DFT results

| formula | space group | system | method | surface energy per unit area [J/m2] |
|---|---|---|---|---|
| Ca3Ir4Ge4 | I-43m | (100) surface | r²SCAN | 1.36 |
| CaMn2Bi2(10-10) surface | P-3m1 | - | r²SCAN | 0.72 |
| Ti3Mo3B4(011) surface | Amm2 | - | r²SCAN | 3.33 |
| Sn2Nb2O7(010) surface | C2/m | - | r²SCAN | 0.17 |
| HoNiCu4(0001) surface | P-6m2 | ISPIN = 1 | r²SCAN | 1.73 |
| Sr2Ta2O7(110) surface | C2/m | - | r²SCAN | 0.62 |
| Zr4InC2(011) surface | Cmcm | - | r²SCAN | 1.86 |
| tetrarooseveltite (BiAsO4) | - | (101) surface plane | r²SCAN | 0.56 |